DFT (r2SCAN) run on NbPN3 (space group Amm2) finished: Bader volume averaged over Nb sites = 12.2 Å^3, Bader volume averaged over P sites = 3.7 Å^3, Bader volume averaged over N sites = 16.7 Å^3
r2SCAN+U run on Rb2PuTa2O7 (space group I4/mmm) finished: Bader volume averaged over Rb sites = 24.4 Å^3, Bader volume averaged over Pu sites = 18.4 Å^3, Bader volume averaged over Ta sites = 9.3 Å^3, Bader volume averaged over O sites = 13.5 Å^3
DFT (r2SCAN) run on Rb3Pt2O4 (space group Cmcm) finished: Bader volume averaged over Rb sites = 25.9 Å^3, Bader volume averaged over Pt sites = 22.1 Å^3, Bader volume averaged over O sites = 14.1 Å^3
DFT (r2SCAN) run on BaYF5 (space group P4/mmm) finished: Bader volume averaged over Ba sites = 21.5 Å^3, Bader volume averaged over Y sites = 11.9 Å^3, Bader volume averaged over F sites = 13.1 Å^3
DFT (r2SCAN) run on Ti3Co2Au (space group P4/mmm) finished: Bader volume averaged over Ti sites = 10.4 Å^3, Bader volume averaged over Co sites = 16.8 Å^3, Bader volume averaged over Au sites = 22.5 Å^3
r2SCAN+rVV10 run on Cs3Tl3PbBr8 (space group R-3m) finished: Bader volume averaged over Cs sites = 39.5 Å^3, Bader volume averaged over Tl sites = 33.9 Å^3, Bader volume averaged over Pb sites = 25.6 Å^3, Bader volume averaged over Br sites = 42.4 Å^3
DFT (r2SCAN) run on Fe2Ni5Al (space group I4/mmm) finished: Bader volume averaged over Fe sites = 10.5 Å^3, Bader volume averaged over Ni sites = 12.5 Å^3, Bader volume averaged over Al sites = 5.2 Å^3
DFT (r2SCAN) run on Y3Bi5O12 (space group I-43m) finished: Bader volume averaged over Y sites = 12.5 Å^3, Bader volume averaged over Bi sites = 24.2 Å^3, Bader volume averaged over O sites = 14.4 Å^3
DFT (r2SCAN) run on Y3ScAs4 (space group P2/c) finished: Bader volume averaged over Y sites = 15.4 Å^3, Bader volume averaged over Sc sites = 11.7 Å^3, Bader volume averaged over As sites = 32.9 Å^3
DFT (r2SCAN) run on MnFeSi (space group P-62m) finished: Bader volume averaged over Mn sites = 10.7 Å^3, Bader volume averaged over Fe sites = 11.8 Å^3, Bader volume averaged over Si sites = 13.7 Å^3
DFT (r2SCAN) run on Sr2CaRh3O8 (space group R3m) finished: Bader volume averaged over Sr sites = 17.7 Å^3, Bader volume averaged over Ca sites = 14.6 Å^3, Bader volume averaged over Rh sites = 12.8 Å^3, Bader volume averaged over O sites = 13.4 Å^3
DFT (r2SCAN) run on Sr2Au4Sn3Sb (space group P-4m2) finished: Bader volume averaged over Sr sites = 20.6 Å^3, Bader volume averaged over Au sites = 28.2 Å^3, Bader volume averaged over Sn sites = 24.3 Å^3, Bader volume averaged over Sb sites = 27.8 Å^3
DFT (r2SCAN) run on CrCoRuAl (space group F-43m) finished: Bader volume averaged over Cr sites = 9.9 Å^3, Bader volume averaged over Co sites = 14.1 Å^3, Bader volume averaged over Ru sites = 20.4 Å^3, Bader volume averaged over Al sites = 5.4 Å^3
r2SCAN+U run on CaMnIn4O8 (space group R3m) finished: Bader volume averaged over Ca sites = 13.1 Å^3, Bader volume averaged over Mn sites = 10.0 Å^3, Bader volume averaged over In sites = 12.8 Å^3, Bader volume averaged over O sites = 14.7 Å^3
DFT (r2SCAN) run on La2MnRh3Sn4 (space group P-4m2) finished: Bader volume averaged over La sites = 23.0 Å^3, Bader volume averaged over Mn sites = 16.0 Å^3, Bader volume averaged over Rh sites = 23.3 Å^3, Bader volume averaged over Sn sites = 22.8 Å^3
DFT (r2SCAN) run on Hf2TaSn (space group P4/mmm) finished: Bader volume averaged over Hf sites = 16.9 Å^3, Bader volume averaged over Ta sites = 22.7 Å^3, Bader volume averaged over Sn sites = 26.1 Å^3
r2SCAN+rVV10 run on PdBiSb (space group F-43m) finished: Bader volume averaged over Pd sites = 20.1 Å^3, Bader volume averaged over Bi sites = 26.2 Å^3, Bader volume averaged over Sb sites = 27.8 Å^3
DFT (r2SCAN) run on TaNiIrPt (space group I-4m2) finished: Bader volume averaged over Ta sites = 11.7 Å^3, Bader volume averaged over Ni sites = 10.9 Å^3, Bader volume averaged over Ir sites = 17.4 Å^3, Bader volume averaged over Pt sites = 17.3 Å^3
DFT (r2SCAN) run on HfIrAl2 (space group Cmcm) finished: Bader volume averaged over Hf sites = 14.8 Å^3, Bader volume averaged over Ir sites = 33.4 Å^3, Bader volume averaged over Al sites = 9.4 Å^3
DFT (r2SCAN) run on Ba2MgPt4Ga3 (space group P-4m2) finished: Bader volume averaged over Ba sites = 24.3 Å^3, Bader volume averaged over Mg sites = 6.6 Å^3, Bader volume averaged over Pt sites = 27.8 Å^3, Bader volume averaged over Ga sites = 15.6 Å^3
DFT (r2SCAN) run on NiIr5 (space group Pmmn) finished: Bader volume averaged over Ni sites = 9.7 Å^3, Bader volume averaged over Ir sites = 14.5 Å^3
DFT (r2SCAN) run on Ga2(SeO3)3 (space group P6_3/m) finished: Bader volume averaged over Ga sites = 7.1 Å^3, Bader volume averaged over Se sites = 14.9 Å^3, Bader volume averaged over O sites = 14.4 Å^3
DFT (r2SCAN) run on LiYbSb (space group Pnma) finished: Bader volume averaged over Li sites = 3.7 Å^3, Bader volume averaged over Yb sites = 19.1 Å^3, Bader volume averaged over Sb sites = 48.2 Å^3
DFT (r2SCAN) run on Sr2PdIn3 (space group P63/mmc) finished: Bader volume averaged over Sr sites = 20.7 Å^3, Bader volume averaged over Pd sites = 27.4 Å^3, Bader volume averaged over In sites = 29.3 Å^3
r2SCAN+U run on BaFe2Nb2(PO4)6 (space group R3) finished: Bader volume averaged over Ba sites = 24.9 Å^3, Bader volume averaged over Fe sites = 7.4 Å^3, Bader volume averaged over Nb sites = 8.9 Å^3, Bader volume averaged over P sites = 2.8 Å^3, Bader volume averaged over O sites = 15.9 Å^3
DFT (r2SCAN) run on PbPdUO6 (space group P-31c) finished: Bader volume averaged over Pb sites = 21.9 Å^3, Bader volume averaged over Pd sites = 11.2 Å^3, Bader volume averaged over U sites = 14.5 Å^3, Bader volume averaged over O sites = 14.7 Å^3
DFT (r2SCAN) run on La2Pd4Ga3Bi (space group P-4m2) finished: Bader volume averaged over La sites = 22.6 Å^3, Bader volume averaged over Pd sites = 22.1 Å^3, Bader volume averaged over Ga sites = 16.7 Å^3, Bader volume averaged over Bi sites = 25.2 Å^3
r2SCAN+rVV10 run on Ba8Pt3Au (space group R-3m) finished: Bader volume averaged over Ba sites = 45.5 Å^3, Bader volume averaged over Pt sites = 44.1 Å^3, Bader volume averaged over Au sites = 47.6 Å^3
DFT (r2SCAN) run on W2AlSi3 (space group P4mm) finished: Bader volume averaged over W sites = 18.0 Å^3, Bader volume averaged over Al sites = 5.6 Å^3, Bader volume averaged over Si sites = 13.8 Å^3
r2SCAN+rVV10 run on SnH5C2PO3 (space group Cc) finished: Bader volume averaged over Sn sites = 24.9 Å^3, Bader volume averaged over H sites = 6.8 Å^3, Bader volume averaged over C sites = 10.6 Å^3, Bader volume averaged over P sites = 3.4 Å^3, Bader volume averaged over O sites = 15.6 Å^3
r2SCAN+rVV10 run on Tl3RuBr6 (space group P2_1/c) finished: Bader volume averaged over Tl sites = 30.7 Å^3, Bader volume averaged over Ru sites = 14.8 Å^3, Bader volume averaged over Br sites = 33.9 Å^3
DFT (r2SCAN) run on ThV4O12 (space group I4_1/acd) finished: Bader volume averaged over Th sites = 17.1 Å^3, Bader volume averaged over V sites = 7.9 Å^3, Bader volume averaged over O sites = 18.3 Å^3